First-principles data

Crystal	Space group	Case	Method	Remark	Result
Zr4CuC2N	R-3m	neutral vacancy on the Zr sublattice (3-fold site), 32-atom host supercell, chemical potentials taken from the elemental phases	BEEF-vdW	doubtful: it includes the strain energy of another functional's geometry	formation energy 3.91 eV
Mg4Ag4Bi3Sb	I4mm	-	HSE06	-	calculated band gap 0.00 eV